First-principles data

We ran LDA on K2CdGeSe4 [I-4, no. 82] and found that its heat of formation is -0.75 eV atom⁻¹.

When Au2CdSnS4 [I-42m] is calculated with vdW-DF3-opt2, the heat of formation is -0.26 eV atom⁻¹.

When NbZrN2 [C2/m, no. 12] is calculated with LDA, the heat of formation is -2.02 eV atom⁻¹.

When ordered ZnS0.5Se0.5 [Cm, no. 8] (Cm order with 44% unlike pairs) is calculated with PBEsol, the heat of formation is -0.74 eV atom⁻¹.